1. Ac3Cu4Si4 (P-4m2), (113) surface: r2SCAN work function 3.26 eV